We ran LDA on 1T-TiSe2 in P-3m1, no. 164 (pressure: 4 GPa, input structure: P-3c1) (remark: doubtful: it includes the strain energy of another functional's geometry) and found that its enthalpy difference with respect to the R-3m structure is -83.83 meV per atom.